rhombohedral HgIn(01-12) on B3 AlSb(110) was studied in r²SCAN+rVV10 (remark: this method failed a lab check: work of separation), where its W_sep equals 0.732 J/m2.

hexagonal Mg(0001) on B2 ThTe(110) was studied in r²SCAN+rVV10, where its W_sep equals 1.22 J/m2, its minimum interfacial distance equals 3.02 Å and its contact potential V_c equals 1.24 eV.

Within r²SCAN+rVV10, tetragonal NbP(101) on cubic perovskite RbGeI3(100), lattice match 3 (remark: this method failed a lab check: work of separation) is found to have a W_sep of 1.16 J/m2.

Within r²SCAN+rVV10 with HSE06 band edges, a SnS/TiNBr heterobilayer (remark: unreliable, as it has next to no gap) is found to have a conduction band offset ΔE_c (positive if lower in TiNBr) of 1.60 eV.

the Ta2Se–single-layer WSi2N4 interface was studied in r²SCAN+rVV10, where its unrelaxed work of adhesion equals 0.347 J/m2, its sheet-to-surface distance equals 3.28 Å, its contact work function equals 3.82 eV and its VL shift on addition of the two-dimensional layer equals -0.0792 eV.

the cubic Cu3NbS4(100)/hexagonal GaN(11-20) interface was studied in r²SCAN+rVV10 with HSE06 band edges, where its valence band offset ΔE_v (positive if lower in GaN) equals -0.595 eV and its conduction band offset ΔE_c (positive if lower in GaN) equals -1.22 eV.

Cu on amorphous Al2O3 was studied in r²SCAN with HSE06 band edges (remark: a learned potential made the glass; doubtful), where its hole barrier height equals 4.25 eV.

Within r²SCAN+rVV10, rhombohedral KSmS2(0001) on rhombohedral BaSnF6(11-20) is found to have a W_sep of 0.238 J/m2, a minimum interfacial distance of 2.69 Å and an interfacial dipole energy of -1.03 eV.

chalcopyrite MgSiAs2 was studied in an estimate of the branch point (r²SCAN+rVV10), where its E_BP − E_VBM equals 0.54 eV.

Pnma Sb2Se3(100) on Fd-3m Ge(110) was studied in r²SCAN+rVV10, where its W_sep equals 0.777 J/m2, its minimum interfacial distance equals 2.40 Å and its interfacial dipole energy equals -0.306 eV.

cubic LaH2(110) on antiferroelectric PbZrO3(001) was studied in r²SCAN+rVV10 (remark: this method failed a lab check: work of separation), where its W_sep equals 1.19 J/m2.

bcc Cr(110) on cubic GaAs(110) was studied in r²SCAN+rVV10, where its minimum interfacial distance equals 2.47 Å and its interfacial dipole energy equals 0.905 eV.

monoclinic BiVO4(110) on tetragonal MnF2(100) was studied in r²SCAN+rVV10, where its W_sep equals 0.683 J/m2, its minimum interfacial distance equals 2.03 Å and its interfacial dipole energy equals -1.01 eV.

Within HSE, ordered In0.25Al0.75Sb (P-43m) is found to have a calculated E_g (direct) of 1.51 eV and a calculated energy gap including spin-orbit interaction of 1.27 eV.

Within r²SCAN+rVV10 with HSE06 band edges, the cubic CdTe(110)/chalcopyrite AgInTe2(110) interface is found to have a valence band offset ΔE_v (positive if lower in AgInTe2) of -0.253 eV and a conduction band offset ΔE_c (positive if lower in AgInTe2) of 0.241 eV.

hexagonal close-packed Lu(10-11) on monoclinic MgWO4(010) was studied in r²SCAN+rVV10, where its minimum interfacial distance equals 2.07 Å and its interfacial dipole energy equals -0.0267 eV.

Within r²SCAN+rVV10, rhombohedral AlF3(01-12) on monoclinic TaON(100) is found to have a W_sep of 1.74 J/m2, a minimum interfacial distance of 1.92 Å and an interfacial dipole energy of 2.10 eV.

Within r²SCAN+rVV10 with HSE06 band edges, fcc Cu(111) on top of orthorhombic Ca3SiO(100) (remark: this method failed a lab check: a barrier's change between two metals on one substrate) is found to have an electron barrier height of 0.882 eV and a hole barrier height of -0.329 eV.

Within r²SCAN+rVV10, P63/mmc Ta4AlC3(0001) on P42/mnm SnO2(100) (remark: this method failed a lab check: work of separation) is found to have a W_sep of 4.03 J/m2.

Within r²SCAN+rVV10, tetragonal MgF2(100) on cubic ZnSe(100) is found to have a W_sep of 0.207 J/m2, a minimum interfacial distance of 2.35 Å and an interfacial dipole energy of -0.0666 eV.

the cubic ZnTe(110)/cubic BaO(100) interface, lattice match 2 was studied in r²SCAN+rVV10 with HSE06 band edges, where its valence band offset ΔE_v (positive if lower in BaO) equals 0.00293 eV and its conduction band offset ΔE_c (positive if lower in BaO) equals -1.19 eV.

an amorphous SiO2–HfO2 dielectric stack incorporating a layer of Ca–Li–O with cation fractions of 50% Ca and 50% Li was studied in r²SCAN (remark: a learned potential made the glass), where its V_t shift equals -0.984 V, its thickness gain equals 1.45 Å and its excess energy per cation over the crystalline oxide equals -0.720 eV.

Within r²SCAN+rVV10, cubic Rb2O(110) on orthorhombic Sb2S3(100) is found to have a W_sep of 0.671 J/m2, a minimum interfacial distance of 1.90 Å and an interfacial dipole energy of -1.73 eV.

Within r²SCAN+rVV10, P63/mmc MoS2(0001) on R-3m CdCN2(11-20) is found to have a W_sep of 0.366 J/m2, a minimum interfacial distance of 2.92 Å and an interfacial dipole energy of -0.156 eV.

face-centered cubic Pt(111) on hexagonal WS2(0001) was studied in r²SCAN+rVV10, where its minimum interfacial distance equals 2.47 Å and its interfacial dipole energy equals 0.988 eV.

Within r²SCAN+rVV10, P-3m1 ZrS2(0001) on Fd-3m Si(111), fit 3 is found to have a minimum interfacial distance of 2.22 Å.

the β-Ga2O3–β-(AlxGa1−x)2O3 (x = 0.125) heterointerface on β-Ga2O3(001) was studied in a dielectric-dependent hybrid + spin-orbit coupling (remark: this method failed a lab check: barrier for holes), where its valence band offset ΔE_v (positive if lower in β-Al0.25Ga1.75O3) equals 0.0136 eV.

Within r²SCAN+rVV10, MgCu2-type NdPt2(110) on rhombohedral LaAlO3(10-14) (remark: this method failed a lab check: work of separation) is found to have a W_sep of 1.91 J/m2.

B3 AlSb(110) on spinel MgSc2S4(110) was studied in r²SCAN+rVV10, where its W_sep equals 0.800 J/m2, its minimum interfacial distance equals 2.26 Å and its interfacial dipole energy equals 0.918 eV.

Within r²SCAN+rVV10, trigonal Ti3O(10-10) on orthorhombic AlGaN2(010) [wurtzite (10-10)] (remark: this method failed a lab check: work of separation) is found to have a W_sep of 3.19 J/m2.

Within r²SCAN, ZrGe2 (Cmcm) is found to have a ΔH_f of -0.63 eV/atom.

orthorhombic Zn2SnO4(001) [spinel (100)] on tetragonal InGaP2(100) [zincblende (110)] was studied in r²SCAN+rVV10, where its W_sep equals 1.38 J/m2, its minimum interfacial distance equals 2.18 Å and its interfacial dipole energy equals -0.534 eV.